trigonal BiIn3Au3Sb2(11-20) (P3m1, no. 156), 9.3 Å thick by MS-B86bl (remark: doubtful: it includes the strain energy of another functional's geometry) -> surface energy 0.43 J/m2
trigonal ScAcTeO6(11-20) (P312, no. 149), 8.0 Å thick by HISS (remark: doubtful: it includes the strain energy of another functional's geometry) -> surface energy 1.41 J/m2
tetragonal Pt2PuSi2(100) (P4/nmm, no. 129), 6.3 Å thick by SOGGA (remark: not the ground state; doubtful: it includes the strain energy of another functional's geometry) -> surface energy 1.72 J/m2
Mg3ZnO4 (Cm), (010) surface, 6.6 Å film by GGA-PBEsol -> surface energy 1.34 J/m2
purple plague (AuAl2) (Fm-3m), (311) surface, 9.1 Å film by PBEsol+D3 (remark: doubtful: it includes the strain energy of another functional's geometry) -> surface energy 1.94 J/m2
trigonal TiHf3As4(11-20) (P3m1, no. 156), 7.4 Å thick by SOGGA (remark: doubtful: it includes the strain energy of another functional's geometry) -> surface energy 1.70 J/m2
orthorhombic WTiB2(010) (Pmc21, no. 26), 4.5 Å thick by PET-OMAD-S (machine-learned potential) -> surface energy 3.87 J/m2
tetragonal Cu2PdY3(110) (P4/mmm, no. 123), 4.9 Å thick by HISS (remark: doubtful: it includes the strain energy of another functional's geometry) -> surface energy 1.05 J/m2
tetragonal IrTa(100) (I41/amd, no. 141), 9.7 Å thick by GGA-PBEsol -> surface energy 3.26 J/m2
TaCo (P63/mmc), (10-10) surface, 8.6 Å film by EAM (force field) -> surface energy 2.03 J/m2
orthorhombic VCa2O4(010) (Pbam, no. 55), 4.6 Å thick by GGA-PBEsol -> surface energy 1.41 J/m2
cubic AlMnCrTi(110) (F-43m, no. 216), 8.4 Å thick by r²SCAN (remark: doubtful) -> surface energy 2.01 J/m2
orthorhombic AgMo6(010) (Fmmm, no. 69), 10.9 Å thick by EAM (force field) -> surface energy 1.91 J/m2
AuAl (P4/nmm), (001) surface, 15.8 Å film by HSE06 (remark: doubtful: it includes the strain energy of another functional's geometry) -> surface energy 0.94 J/m2
tetragonal Mn2Rb3Br7(100) (I4/mmm, no. 139), 7.9 Å thick by GGA-PBEsol (remark: not the ground state) -> surface energy 0.16 J/m2
TaWGe (P-62m), (10-10) surface, 12.2 Å film by r²SCAN+SOC (remark: doubtful: it includes the strain energy of another functional's geometry) -> surface energy 2.52 J/m2
monoclinic La3PSe2(010) (C2/m, no. 12), 19.1 Å thick by r²SCAN -> surface energy 1.26 J/m2
monoclinic Ti2Se(110) (C2/m, no. 12), 9.8 Å thick by PET-OMat-S (machine-learned potential) -> surface energy 1.30 J/m2
cubic RhRuZrHf(110) (F-43m, no. 216), 6.9 Å thick by r²SCAN -> surface energy 1.88 J/m2
cubic Ga2PdRu(110) (Fm-3m, no. 225), 8.5 Å thick by r²SCAN -> surface energy 1.26 J/m2
CoNiCu4 (P3m1), (11-20) surface, 7.5 Å film by r²SCAN (remark: doubtful: it includes the strain energy of another functional's geometry) -> surface energy 2.01 J/m2
orthorhombic La3GeS2(001) (Immm, no. 71), 12.5 Å thick by HSE06 (remark: doubtful: it includes the strain energy of another functional's geometry) -> surface energy 0.81 J/m2
omega-titanium(10-11), 20.5 Å thick by SevenNet-l3i5 (machine-learned potential) (remark: doubtful) -> surface energy 0.90 J/m2; vs lab value: Ti (phase not stated): mean surface energy 1.69 J/m² (at melting point)
orthorhombic CdBa2Sb2(100) (Cmc21, no. 36), 4.9 Å thick by MACE-MPA-0 (machine-learned potential) -> surface energy 0.48 J/m2